An O atom (bonded to 2 In and 2 Zn at 1.94 to 2.20 Å) in a-InGaZnO4 model prepared by cooling at 3 K/ps (defect-free, melt-quenched sample 2) was studied in LAK on r2SCAN geometries (remark: such values missed their lab check; a learned potential made the glass), where its ¹⁷O C_Q equals -2.43 MHz.